Fe2CoPd5 in P4/mmm, under biaxial strain of +1.5% in the (100) plane, other dimensions fixed | WC | total magnetic moment per atom: 1.22 μ_B/atom
AuCuSn2 in Pnnm, -2% uniaxial strain along [010] | DFT-PBE | electronic DOS in a window of about ±0.2 eV centered on the Fermi energy: 0.327 states/eV per atom | strain energy: 1.387 meV/atom | applied uniaxial stress (σ > 0 for tension): -1.253 GPa
CdZrCSe in P3m1, -2% uniaxial strain along [0001] | DFT (LDA) | strain energy: 2.310 meV/atom | applied uniaxial stress (σ > 0 for tension): -1.776 GPa
TaNb2W3C5 in Cm, (010)-plane biaxial strain: -1% | DFT-PBEsol | volume: 11.3 A^3/atom
ordered Cd0.5Zn0.5Te in P3m1 | bond-order (force field) | volume: 30.7 A^3/atom
ordered Ge1.5Si1.5N4 in Imm2, (100)-plane biaxial strain: +0.75% | DFT-r2SCAN | first-shell Si bond distance (max.): 1.938 Å | ε_⊥ (normal to the (100) plane): -0.263 %
rhombohedral BiFeO3 in R3c, at 4 GPa | SCAN | total magnetic moment per atom: 0.00 μ_B/atom [experiment: BiFeO3 (perovskite): saturation moment per atom = 0.01 μB (in a saturating field, 5 K, weak ferromagnetism of canted antiferromagnet, epitaxial film, SQUID magnetometry)]
ordered ReS1.5Se0.5 in R3m | optB88-vdW | electronic DOS in a window of about ±0.2 eV centered on the Fermi energy: 0.805 states/eV per atom